First-principles data

1. MgZnO2 (Pmc21) with Ce on 6.25% of the Zn sites (1.3×10²¹ cm⁻³), ordered alloy, periodic array of neutral dopants, at the undoped r2SCAN lattice, no spin-orbit coupling: LAK on r2SCAN geometries (remark: not checked against measurements) rms electron–defect scattering matrix element of the dopant multiplied by supercell volume Ω, for q = 0.74 Å⁻¹ at 1.26 eV from the conduction band edge 41 eV Å³
2. ZnSe (F-43m) with I on 1.56% of the Se sites (3.4×10²⁰ cm⁻³), periodic array of neutral dopants, at the undoped r2SCAN lattice, no spin-orbit coupling: LAK on r2SCAN geometries (remark: not checked against measurements) rms electron–defect scattering matrix element of the dopant multiplied by supercell volume Ω, for q = 0.48 Å⁻¹ at 0.94 eV from the conduction band edge 35 eV Å³
3. S_N-doped cubic BN (F-43m) at 1.56% N-site occupancy (1.3×10^21 cm^-3), periodic dopants in the neutral charge state, lattice vectors of the r2SCAN-relaxed undoped host, spin-orbit effects omitted: HSE06 on r2SCAN geometries (remark: not checked against measurements) rms electron–defect scattering matrix element of the dopant multiplied by supercell volume Ω, for q = 1.74 Å⁻¹ at 0.00 eV from the conduction band edge 14 eV Å³
4. Zn2SnO4 (P4122) with Hf/(Hf+Sn) = 6.25% (7.7×10²⁰ cm⁻³), periodic dopants in the neutral charge state, lattice vectors of the r2SCAN-relaxed undoped host, spin-orbit effects omitted: LAK on r2SCAN geometries (remark: not checked against measurements) rms electron–defect scattering matrix element of the dopant multiplied by supercell volume Ω, for q = 0.63 Å⁻¹ at 1.11 eV from the conduction band edge 49 eV Å³
5. Hf_Ti-doped cubic SrTiO3 (Pm-3m) at 6.25% Ti-site occupancy (1.0×10^21 cm^-3), periodic dopants in the neutral charge state, lattice vectors of the r2SCAN-relaxed undoped host, spin-orbit effects omitted: DFT (r2SCAN) (remark: not checked against measurements; forms that distort the whole host were lower) rms electron–defect scattering matrix element of the dopant multiplied by supercell volume Ω, for q = 0.80 Å⁻¹ at 0.09 eV from the conduction band edge 73 eV Å³
6. F-43m phase of AlSb with Te-for-Sb substitution at 6.25% of the Sb positions (doping level 1.1×10²¹ cm⁻³), periodically repeated neutral impurity, at the pure host's r2SCAN+rVV10 lattice constants, SOC not included: DFT (r2SCAN) (remark: not checked against measurements) rms electron–defect scattering matrix element of the dopant multiplied by supercell volume Ω, for q = 1.02 Å⁻¹ at 0.02 eV from the conduction band edge 49 eV Å³
7. MoSe2 (2H polytype, P63/mmc) containing 3.2×10²⁰ S atoms per cm³ on 1% of its Se lattice sites, bulk layered structure, periodically repeated neutral impurities, r2SCAN+rVV10 lattice of the pure host, spin-orbit coupling not included: LAK on r2SCAN+rVV10 geometries (remark: not checked against measurements) rms electron–defect scattering matrix element of the dopant multiplied by supercell volume Ω, for q = 0.76 Å⁻¹ at 0.00 eV from the conduction band edge 2 eV Å³
8. InAs (F-43m) with Sc on 1.56% of the In sites (2.8×10²⁰ cm⁻³), periodic array of neutral dopants, at the undoped r2SCAN+rVV10 lattice, no spin-orbit coupling: LAK on r2SCAN geometries (remark: not checked against measurements) rms electron–defect scattering matrix element of the dopant multiplied by supercell volume Ω, for q = 0.45 Å⁻¹ at 1.25 eV from the conduction band edge 130 eV Å³
9. GaN (P63mc) with As on 6.25% of the N sites (2.7×10²¹ cm⁻³), periodic array of neutral dopants, at the undoped r2SCAN lattice, no spin-orbit coupling: HSE06 on r2SCAN geometries (remark: not checked against measurements) rms electron–defect scattering matrix element of the dopant multiplied by supercell volume Ω, for q = 0.61 Å⁻¹ at 1.21 eV from the conduction band edge 61 eV Å³
10. InP (F-43m) with Ga on 1.56% of the In sites (3.1×10²⁰ cm⁻³), periodic array of neutral dopants, at the undoped r2SCAN+rVV10 lattice, no spin-orbit coupling: TASK on r2SCAN geometries (remark: not checked against measurements) rms electron–defect scattering matrix element of the dopant multiplied by supercell volume Ω, for q = 0.93 Å⁻¹ at 0.88 eV from the conduction band edge 66 eV Å³
11. InGaZnO4 (R3m) with Sr on 11.1% of the Zn sites (1.4×10²¹ cm⁻³), crystal with Ga and Zn in separate layers, periodic array of neutral dopants, at the undoped r2SCAN lattice, no spin-orbit coupling: DFT (r2SCAN) (remark: not checked against measurements) rms electron–defect scattering matrix element of the dopant multiplied by supercell volume Ω, for q = 0.73 Å⁻¹ at 1.51 eV from the conduction band edge 22 eV Å³
12. GaN (P63mc) at a doping level of 1.2×10²¹ cm⁻³ (2.78% substitution of Ga by In), periodic dopants in the neutral charge state, lattice vectors of the r2SCAN-relaxed undoped host, spin-orbit effects omitted: LAK on r2SCAN geometries (remark: not checked against measurements) rms electron–defect scattering matrix element of the dopant multiplied by supercell volume Ω, for q = 0.61 Å⁻¹ at 1.21 eV from the conduction band edge 41 eV Å³
13. wurtzite-phase CdSe (P6_3mc) with an In concentration of 4.9×10²⁰ cm⁻³ (2.78% of the Cd sites), periodically repeated neutral impurity, at the pure host's r2SCAN+rVV10 lattice constants, SOC not included: HSE06 on r2SCAN geometries (remark: not checked against measurements) rms electron–defect scattering matrix element of the dopant multiplied by supercell volume Ω, for q = 0.45 Å⁻¹ at 0.98 eV from the conduction band edge 220 eV Å³
14. O-doped GaP (F-43m, 3.9×10²⁰ cm⁻³, 1.56% of P sites substituted), periodic dopants in the neutral charge state, lattice vectors of the r2SCAN-relaxed undoped host, spin-orbit effects omitted: TASK on r2SCAN geometries (remark: not checked against measurements) rms electron–defect scattering matrix element of the dopant multiplied by supercell volume Ω, for q = 1.15 Å⁻¹ at 0.03 eV from the conduction band edge 38 eV Å³
15. cubic ZnS (F-43m) with Al on 6.25% of the Zn sites (1.6×10²¹ cm⁻³), periodic array of neutral dopants, at the undoped r2SCAN lattice, no spin-orbit coupling: DFT (r2SCAN) (remark: not checked against measurements) rms electron–defect scattering matrix element of the dopant multiplied by supercell volume Ω, for q = 1.17 Å⁻¹ at 1.21 eV from the conduction band edge 2 eV Å³
16. InGaZnO4 (R3m) with W on 4% of the In sites (4.9×10²⁰ cm⁻³), crystal with Ga and Zn in separate layers, periodic array of neutral dopants, at the undoped r2SCAN lattice, site symmetry 3m, no spin-orbit coupling: LAK on r2SCAN geometries (remark: not checked against measurements; dopant states pin the Fermi level, so the carrier count is an estimate) rms electron–defect scattering matrix element of the dopant multiplied by supercell volume Ω, for q = 0.50 Å⁻¹ at 0.80 eV from the conduction band edge 61 eV Å³
17. InSb (F-43m) with P on 3.12% of the Sb sites (4.5×10²⁰ cm⁻³), periodic array of neutral dopants, at the undoped r2SCAN+rVV10 lattice, no spin-orbit coupling: DFT (r2SCAN) (remark: not checked against measurements) rms electron–defect scattering matrix element of the dopant multiplied by supercell volume Ω, for q = 0.83 Å⁻¹ at 0.74 eV from the conduction band edge 130 eV Å³
18. Ga-doped MgZnO2 (Pmc2₁), 6.25% Ga_Zn, 1.3×10²¹ cm⁻³, long-range-ordered alloy, regularly spaced neutral dopants, constrained to the pristine r2SCAN cell, no SO coupling: DFT (r2SCAN) (remark: not checked against measurements) rms electron–defect scattering matrix element of the dopant multiplied by supercell volume Ω, for q = 0.74 Å⁻¹ at 1.26 eV from the conduction band edge 48 eV Å³
19. Nb-doped cubic SrTiO3 (Pm-3m) with 3.7% of the Ti sites substituted (6.2×10²⁰ cm⁻³), periodic dopants in the neutral charge state, lattice vectors of the r2SCAN-relaxed undoped host, spin-orbit effects omitted: TASK on r2SCAN geometries (remark: not checked against measurements; forms that distort the whole host were lower) rms electron–defect scattering matrix element of the dopant multiplied by supercell volume Ω, for q = 0.54 Å⁻¹ at 0.04 eV from the conduction band edge 28 eV Å³
20. Ga-doped MgZnO2 (Pmc2₁), 12.5% Ga_Mg, 2.6×10²¹ cm⁻³, long-range-ordered alloy, regularly spaced neutral dopants, constrained to the pristine r2SCAN cell, no SO coupling: HSE06 on r2SCAN geometries (remark: not checked against measurements) rms electron–defect scattering matrix element of the dopant multiplied by supercell volume Ω, for q = 0.96 Å⁻¹ at 1.88 eV from the conduction band edge 59 eV Å³
21. InGaZnO4 (space group R3m) doped with 1.4×10²¹ cm⁻³ La on 11.1% of the Zn sites, host crystal with unmixed Ga and Zn layers at its undoped r2SCAN lattice constants, regularly spaced neutral dopants, without spin-orbit effects: LAK on r2SCAN geometries (remark: not checked against measurements) rms electron–defect scattering matrix element of the dopant multiplied by supercell volume Ω, for q = 0.73 Å⁻¹ at 1.51 eV from the conduction band edge 10 eV Å³
22. InGaZnO4 (space group R3m) doped with 1.4×10²¹ cm⁻³ Mn on 11.1% of the Zn sites, host crystal with unmixed Ga and Zn layers at its undoped r2SCAN lattice constants, regularly spaced neutral dopants, without spin-orbit effects: LAK on r2SCAN geometries (remark: not checked against measurements) rms electron–defect scattering matrix element of the dopant multiplied by supercell volume Ω, for q = 0.73 Å⁻¹ at 1.51 eV from the conduction band edge 15 eV Å³
23. GaP (F-43m) with O on 6.25% of the P sites (1.5×10²¹ cm⁻³), periodic array of neutral dopants, at the undoped r2SCAN lattice, no spin-orbit coupling: HSE06 on r2SCAN geometries (remark: not checked against measurements) rms electron–defect scattering matrix element of the dopant multiplied by supercell volume Ω, for q = 1.15 Å⁻¹ at 0.03 eV from the conduction band edge 62 eV Å³
24. InAs (F-43m) with Sb on 6.25% of the As sites (1.1×10²¹ cm⁻³), periodic array of neutral dopants, at the undoped r2SCAN+rVV10 lattice, no spin-orbit coupling: LAK on r2SCAN geometries (remark: not checked against measurements) rms electron–defect scattering matrix element of the dopant multiplied by supercell volume Ω, for q = 1.03 Å⁻¹ at 1.19 eV from the conduction band edge 46 eV Å³
25. F-doped In2O3 (Ia-3, 4.8×10²⁰ cm⁻³, 1.04% of O sites substituted), periodic dopants in the neutral charge state, lattice vectors of the r2SCAN-relaxed undoped host, spin-orbit effects omitted: TASK on r2SCAN geometries (remark: not checked against measurements) rms electron–defect scattering matrix element of the dopant multiplied by supercell volume Ω, for q = 0.54 Å⁻¹ at 0.99 eV from the conduction band edge 49 eV Å³
26. I-doped In2O3 (Ia-3, 9.5×10²⁰ cm⁻³, 2.08% of O sites substituted), periodic dopants in the neutral charge state, lattice vectors of the r2SCAN-relaxed undoped host, spin-orbit effects omitted: TASK on r2SCAN geometries (remark: not checked against measurements) rms electron–defect scattering matrix element of the dopant multiplied by supercell volume Ω, for q = 0.62 Å⁻¹ at 1.21 eV from the conduction band edge 39 eV Å³